Calculated properties

When Mo2GaC (space group P63/mmc) (on the lattice of Hf2GaC) is calculated with PBEsol+DMFT, the max. long-lived d moment (PM state) is 0.165 Bohr magnetons, the maximum short-time (τ = 0) d-shell moment is 1.787 Bohr magnetons and the effective mass enhancement is 1.134.